DFT results

## rhombohedral ordered Sc0.5In0.5N (R3m, rhombohedral)
PBEsol results
lowest ω_opt(Γ) (< 0 if imaginary): 106.3 1/cm
average ε_∞: 7.121
average κ_L at room temperature: 62.53 W/mK
κ_L perpendicular to c at room temperature: 74.40 W/mK
c-axis component of the lattice thermal conductivity tensor at room temperature: 38.80 W/mK
direction-averaged lattice contribution to the thermal conductivity at room temperature with every element isotopically pure: 62.83 W/mK

## Cu3Au-type Pt3In, ε_biax = -1.5% in the (001) plane
r²SCAN results
DOS near E_F (about ±0.2 eV): 0.700 states/eV per atom
mean Fermi velocity ⟨v_F⟩: 4.153 10⁵ m/s
direction-averaged Drude plasma frequency: 4.954 eV
intraband plasma frequency ω_p (E ∥ ab): 5.032 eV
Drude ħω_p (c-axis component): 4.794 eV
direction-averaged resistivity scaling figure of merit (ρ_0λ): 9.574 10⁻¹⁶ Ω m²

## cubic ordered Zn0.25Cd0.75O (Pm-3m, cubic)
PET-OMAD-S (machine-learned potential) results
volume: 12 Å³/atom

## GaBPSb (P3m1), -4.5% uniaxial strain along [0001], other dimensions held
PBE results
strain energy E_s: 30.34 meV/atom
uniaxial tensile stress (negative in compression): -11.34 GPa

## cubic ordered AlSb0.75P0.25 (P-43m, cubic)
PBEsol results
volume: 27 Å³/atom

## tetragonal B3As2Sb (I-4m2, tetragonal)
PBEsol results
density ρ: 5.605 g cm⁻³
mean NN distance: 2.115 Å
a-axis lattice constant: 3.485 Å
lattice constant c: 14.83 Å
mean B-site bond distance (CN = 4): 2.138 Å

## CuAu-ordered GaAlAs2 (P-4m2)
AM05 results
volume: 23 Å³/atom

## hexagonal LaGa2 (P6/mmm, hexagonal)
r2SCAN+SOC results
DOS near E_F (about ±0.2 eV): 0.461 states/eV per atom
mean Fermi velocity ⟨v_F⟩: 5.172 10⁵ m/s